First-principles data

| compound | symmetry | case | functional | remark | net spin moment of the cell [μB] | largest spin moment on one atom [μB] |
|---|---|---|---|---|---|---|
| GeO8Sn3 | Immm | bismuth atom occupying a tin lattice site (site 2 of 2), 1 of 6 replaced | revPBE | doubtful | 0.075 | 0.014 |
| WMoS2Te2 | P-6m2 | Re substituting for Mo, under -1.6% of biaxial strain in the (0001) plane (on the ordered crystal's own axes), 1 in 4 | rVV10 | doubtful | 0.250 | 0.102 |
| schafarzikite-type NiO4Sb2 | - | neutral nickel vacancy, supercell size: 28 atoms | DFT-LDA | not the ground state | 4 | 1.436 |
| HgSTeZn | Pmm2 | antimony atom occupying a tellurium lattice site, 1 of 8 replaced | DFT (PBEsol) | doubtful | 0.248 | 0.035 |
| GeSi3O8 | C2/m | N substituting for O (site 1 of 3), 12.5% N | PBE+D3(BJ) | - | 1 | 0.289 |
| CdZn5O6 | P3m1 | Cu substituting for Zn (site 1 of 5), 1 in 15 | DFT (PBE) | doubtful: the moment doesn't fit the electron count, so bands are partly filled on this k-mesh | 1.125 | 0.595 |
| Cd2HgCl6 | - | neutral Cd vacancy in a sheet, 27-atom cell | DFT-LDA | - | 1.982 | 0.145 |
| NiSiV | F-43m | neutral antisite nickel on the silicon sublattice, supercell size: 24 atoms | DFT (PBE) | - | 3.15 | 1.044 |
| Al3NO3 | R-3m | neutral N vacancy, 56-atom cell | vdW-DF-cx | - | 1 | 0.357 |
| pyrite-type RuS2 | Pa-3 | Br substituting for S, 1 in 16 | r²SCAN+rVV10 | doubtful: the moment doesn't fit the electron count, so bands are partly filled on this k-mesh | 0.531 | 0.181 |
| MgS | P63mc | Sb substituting for S (site 3 of 4), 3.12% Sb | HSE06 hybrid DFT | doubtful | 1 | 0.352 |
| chromium(III) fluoride (CrF3) | R-3c | zinc atom occupying a chromium lattice site, 25% Zn substitution | r2SCAN meta-GGA | - | 8 | 2.728 |
| BaPbTi2O6 | Pmm2 | N substituting for O (site 4 of 4), 8.33% N | DFT (PBEsol) | - | 1 | 0.551 |
| AlIn3N6Sc2 | Pm | neutral scandium vacancy (site 1 of 2), supercell size: 24 atoms | r2SCAN meta-GGA | doubtful: the moment doesn't fit the electron count, so bands are partly filled on this k-mesh | 2.847 | 0.411 |
| WMo3Se8 | P-6m2 | In substituting for Mo (site 1 of 2), 1 in 9 | DFT (PBEsol) | doubtful | 0.000 | 0.000 |
| Ge2LiN6NaSi2 | Cm | carbon atom occupying a nitrogen lattice site (next to 2 Ge), 5.56% C substitution | DFT (PBE) | - | 1 | 0.411 |